Calculated properties

- HfO2/SiO2 on (001) Si0.75Ge0.25 coherently strained to silicon, model's 6 Ge atoms bonded to four Si in the Si0.75Ge0.25 in a stack: PBEsol on HSE06 geometries (remark: atoms' shifts narrowly missed their lab check; one small model of the interface; the alloy is an ordered stand-in) mean initial-state Ge 2p binding energy shift relative to the average in the Si0.75Ge0.25 interior -0.06 eV, lowest initial-state contribution to the germanium 2p chemical shift from the mean peak position inside the Si0.75Ge0.25 -0.20 eV, maximum initial-state Ge 2p binding energy with the mean line inside the Si0.75Ge0.25 taken as zero 0.03 eV
- freestanding (110)-oriented tetragonal Hf0.5Zr0.5O2 (P42/nmc) thin film with a thickness of 6 cation layers, indexed on a 3.6 × 3.6 × 5.2 Å cell, Hf and Zr in alternate planes, with 1 HF taken up on each face per 26 Å² cell: r2SCAN+rVV10 (remark: not checked against measurements; it may have no barrier to the lower form; only metastable) d_1,2 (cation layers numbered from the surface, mean of both surfaces) 2.602 Å, d_2,3 (cation layers numbered from the surface, mean of both surfaces) 2.522 Å, d_3,4 (cation layers numbered from the surface, mean of both surfaces) 2.545 Å
- quartz (silica) (space group P3221), V_Si, net spin 0 μB at charge 0 and 1 μB at charge -1, in a metastable form at charge -1: r2SCAN meta-GGA (remark: a lower electronic state was found; one charge is never the lowest (negative U); such values missed their lab check) lattice relaxation energy in charge state 0, starting from the relaxed structure of charge state -1 2.89 eV
- gaseous AlHEt, name: ethylhydridoaluminium: ωB97M-V//ωB97X-D3(BJ) Al 3p weight in the hole orbital created by vertical ionization 46 %, Al 3s weight in the hole orbital created by vertical ionization 25 %, H 1s weight in the hole orbital created by vertical ionization 10 %, C 2p weight in the hole orbital created by vertical ionization 10 %, portion of the vertically ionised orbital falling outside the shells occupied in the free atoms 7 %, r_rms of the orbital vacated on vertical ionisation 1.8 Å